hexagonal La2O3 (P-3m1), Ge on La's site next to interstitial H, charge +1, spin 1/2, about Cs symmetry, nucleus: La with 7 O at 2.34 to 2.66 Å, 3.45 Å from the atom with the most spin / HSE06 (remark: this charge is never the stable one; the isotropic part lacks core polarization) / principal ¹³⁹La hyperfine value (smallest in size): 14.2 MHz / principal ¹³⁹La hyperfine value (middle in size): 14.6 MHz / principal ¹³⁹La hyperfine value (largest in size): 15.9 MHz